SevenNet-l3i5 (machine-learned potential) gives orthorhombic Th4N2Bi2SO in C222, no. 21 (+1% biaxial strain in the (100) plane) an E_strained − E_unstrained of 2.096 meV/atom and a mean in-plane stress σ_∥ (positive = tensile) of 1.437 GPa.
r2SCAN gives tetragonal Ca2CdPt4Ge3 in P-4m2, no. 115 a ΔE_f of -0.78 eV atom⁻¹.
HSE06 predicts that hexagonal U2NiZnSn2 in P-6m2, no. 187 (+2% biaxial strain in the (0001) plane) (remark: doubtful: the result may have an error that comes from the set-up or the analysis) has a largest single-site spin moment (m_max) of 2.396 μ_B.
r2SCAN predicts that h-ferrosoferric oxide in Cmcm, no. 63 (at 10 GPa) (remark: not the ground state) has a largest Fe–ligand distance in the first coordination shell of 2.116 Å and a volume strain ε_V of -4.139 %.
MACE-MPA-0 (machine-learned potential) gives trigonal MgTlO6Br in P-31m, no. 162 a ΔE_f of -0.46 eV atom⁻¹.
r2SCAN predicts that Hg2CuTi-type Ti2FeGa (+1.2% uniaxial strain along [111]) has a mean atomic volume of 13.8 A^3/atom.
SCAN+rVV10 gives TiZr2SSe5 in P3m1 (remark: doubtful: the gap is so narrow that the bands may be inverted) an electron effective mass of 0.69 m_e.
HSEsol predicts that β-oxygen in R-3m, no. 166 (+1% biaxial strain in the (0001) plane) (remark: doubtful) has a hole effective mass (harmonic mean over directions) of 4.938 m_e.
MACE-MPA-0 (machine-learned potential) predicts that Sc4SiO8 in C2/m (remark: without LO-TO splitting) has an ω_max(Γ) of 852 1/cm.
PBEsol predicts that rhombohedral MgPb3S3Se in R3m, no. 160 (+3% biaxial strain in the (0001) plane) has a median energy of optical transitions of 3.069 eV, an E_strained − E_unstrained of 11.14 meV/atom and a mean in-plane stress σ_∥ (positive = tensile) of 2.421 GPa.
vdW-DF-cx gives trigonal TiAs2O6F2 in P-3m1, no. 164 (on the lattice of TiP2O6F2) a computed min. direct gap of 2.561 eV.
r2SCAN gives cubic vanadium(IV) telluride (VTe2) in Pa-3, no. 205 a net magnetization of 1.00 μB per atom.
r2SCAN+rVV10 predicts that SrPtAl2 in P21/m has a computed band-gap energy of 0.00 eV.
r2SCAN+D3(BJ) gives monoclinic AuNbS3 in P21/m, no. 11 a median energy of optical transitions of 3.145 eV.
PET-OMat-S (machine-learned potential) predicts that hexagonal HfNiGe in P-62m, no. 189 has a ΔE_f of -0.67 eV atom⁻¹.
PET-OMat-S (machine-learned potential) predicts that tetragonal MnLi2SiTe4 in I-42m, no. 121 (on the lattice of MgLi2SiTe4) has an elastic constant C44 of 13.80 GPa, a Poisson's ratio (Hill) of 0.288, a longitudinal sound speed in the polycrystalline material of 3.169 km/s, a transverse acoustic velocity v_T in polycrystalline form of 1.730 km/s and a Debye temperature Θ_D from the average sound velocity of 183.2 K.